Computed values

Calculations on RhPdBe2 (Cmmm) with r2SCAN yield an unscreened plasma frequency ω_p from the r²SCAN functional of 6.25 eV, a ρ(300 K) for 8 nm × 8 nm wire from r2SCAN of 18.8 micro-ohm cm, a phonon-limited resistivity at 77 K from the Ziman formula (r2SCAN) of 0.51 micro-ohm cm, a r2SCAN relative temperature coefficient of the electron-phonon resistivity, d(ln ρ)/dT, at 300 K of 0.42 % per K, a Drude mean free time of electrons at 300 K from the r2SCAN functional of 25.7 fs and a r2SCAN electrical resistivity anisotropy ratio (max/min) of 1.1. Calculations on Bi2O2(TeO3) (Cmc21) with r2SCAN+rVV10 yield a magnetic moment per atom of 0.0 μ_B/atom. With Boltzmann transport with scattering in proportion to the density of states (r2SCAN's bands fitted to HSE06's, with spin-orbit coupling), we obtain for Na2MgH4 (Fd-3m) (temperature: 600, bands: hse06, doping: 21) a thermopower at 600 K for electron doping of 10²¹ cm⁻³ in the DOS scattering model of -20 μV K⁻¹ and a Seebeck coefficient α with DOS-proportional scattering at a p-type doping level of 10²¹ cm⁻³ and 600 K of 182 μV K⁻¹. Calculations on Ti3O5 (titanium oxide) (C2/m) with r2SCAN yield a degree of current spin polarization (negative when minority-spin dominated) of 1 %, a lowest plasma frequency ω_p along any direction of 1.00 eV, a maximum plasma frequency over all directions of 3.71 eV, a ρ_0λ of 23.1 10⁻¹⁶ Ω m², a best-axis ρλ product of 12.4 10⁻¹⁶ Ω m² and a ρ × λ (worst-case axis) of 85.6 10⁻¹⁶ Ω m².